| Formula | Space group | Case | lab value | Theory | Calculated bandgap [eV] |
|---|---|---|---|---|---|
| Pt2STeSe2 | P3m1 | - | - | PBE+D3(BJ) | 0.00 |
| diamond cubic Si (001) | - | film thickness: 9.5 Å, termination: H | bulk Si (cubic, Fd-3m): band gap = 1.12 eV (298 K) | r2SCAN | 1.51 |